Computed values

Task: estimate the r²SCAN+rVV10 result for the 8-formula-unit BaTiO₃ perovskite supercell with 1 Ta substituted for Ti and 1 N for O (most stable of the configurations tested, unstressed, monoclinic Cm) (remark: not checked against measurements).
Answer: average Ba–ligand bond length 2.839 Å, d_min of Ba bonds 2.755 Å, effective co-ordination number of barium 11.9, maximum displacement d_max of Ba from its ideal site 0.13 Å, average Ti–ligand bond length 1.953 Å and d_min of Ti bonds 1.849 Å